DFT results

r2SCAN+rVV10 gives K3(SH)S (P21/c) an enthalpy of formation of -1.06 eV/atom.
r²SCAN gives Sc2AuZn (P4/mmm) an enthalpy of formation of -0.65 eV/atom.
r²SCAN predicts that CsAs2Te4 (P1, no. 1) has an enthalpy of formation of -0.30 eV/atom.
r2SCAN+rVV10 predicts that Sr2ZnAsN (P4/mmm, no. 123) has an enthalpy of formation of -0.87 eV/atom.
r²SCAN predicts that Sr2Nb16PO28 (Pm) (no spin) has an enthalpy of formation of -2.61 eV/atom.
r²SCAN gives Ca2Pd4Ge3 (Cmce, no. 64) an enthalpy of formation of -0.71 eV/atom.
r²SCAN predicts that Th4Ni2InGe4 (C2/m, no. 12) has an enthalpy of formation of -0.71 eV/atom.
r²SCAN predicts that koechlinite (Bi2MoO6) has an enthalpy of formation of -1.75 eV/atom.
r²SCAN gives SrIr2Zn9 (I41/amd) an enthalpy of formation of -0.30 eV/atom.
r²SCAN gives Fe2Ir (P4/mmm, no. 123) an enthalpy of formation of -0.14 eV/atom.
HSEsol predicts that Ti3GeO8 (C222, no. 21) has an enthalpy of formation of -2.90 eV/atom.
r²SCAN gives ZrAsTe (Immm, no. 71) an enthalpy of formation of -1.02 eV/atom.